DFT results

VNi2Ru2Si3 (P-4m2) by PBEsol => mass density 7.849 g cm⁻³, average distance from each atom to its closest neighbor 2.406 Å, Ru–neighbour distance averaged over the 14 closest atoms 2.691 Å, Ni–neighbour distance averaged over the 14 closest atoms 2.698 Å
Sn4HfZr3S12 (Pm) by r²SCAN => mass density 4.386 g cm⁻³, average distance from each atom to its closest neighbor 2.562 Å, lattice parameter a 9.441 Å, b 3.732 Å, lattice constant c 14.10 Å, β angle of the conventional unit cell 90.12 °
ZnCdHg8S4Se6 (C222) by r²SCAN => mass density 7.246 g cm⁻³, average distance from each atom to its closest neighbor 2.560 Å, lattice parameter a 6.019 Å, b 30.17 Å, lattice constant c 6.020 Å, Cd–neighbour distance averaged over the 4 closest atoms 2.581 Å
MgCd2ZnTeS3 (Cm) by HSE06 => mass density 4.372 g cm⁻³, average distance from each atom to its closest neighbor 2.472 Å, lattice parameter a 8.374 Å, b 8.284 Å, lattice constant c 5.895 Å, β angle of the conventional unit cell 90.40 °
Bi2P2TeS (Pmn21) by PBEsol => mass density 7.229 g cm⁻³, average distance from each atom to its closest neighbor 2.667 Å, lattice parameter a 3.783 Å, b 7.865 Å, lattice constant c 9.875 Å, Te–neighbour distance averaged over the 4 closest atoms 3.088 Å
irarsite (IrAsS) (P213) by HSE06 => mass density 10.28 g cm⁻³, average distance from each atom to its closest neighbor 2.330 Å, lattice parameter a 5.781 Å, As–neighbour distance averaged over the 4 closest atoms 2.400 Å [measured: IrAsS (pyrite-type derivative): density 10.23 g/cm³ (298 K, X-ray density)]
BaSr3Ag4As2Sb2 (Cm) by r²SCAN => mass density 6.140 g cm⁻³, average distance from each atom to its closest neighbor 2.932 Å, lattice parameter a 19.20 Å, b 4.689 Å, lattice constant c 8.122 Å, β angle of the conventional unit cell 115.0 °
TiMo2NbTe7Se (Pm) by r²SCAN+rVV10 => mass density 6.986 g cm⁻³, average distance from each atom to its closest neighbor 2.695 Å, lattice parameter a 6.259 Å, b 3.593 Å, lattice constant c 13.79 Å, β angle of the conventional unit cell 90.02 °